Q: What does rev-vdW-DF2 give for a single In_Al defect 2.9 Å beneath the Al-terminated NiAl(100) surface?
A: The height of In above the clean surface's top atoms is -2.79 Å, the displacement of In from the lattice site is 0.06 Å, the distance from In to the nearest Ni is 2.61 Å, the distance from In to the nearest Al is 2.89 Å, the Bader charge of In is 0.14 e and the largest displacement of a host atom is 0.18 Å.

Q: What does rev-vdW-DF2 give for In in place of one Si atom 1.6 Å below the Ni/Si-terminated NiSi(010) surface (axes b < a < c) (remark: metastable, as a structure with a displaced host atom lies lower)?
A: The height of In above the clean surface's top atoms is -1.49 Å, the displacement of In from the lattice site is 0.22 Å, the distance from In to the nearest Ni is 2.49 Å, the distance from In to the nearest Si is 2.74 Å, the Bader charge of In is 0.51 e and the largest displacement of a host atom is 0.43 Å.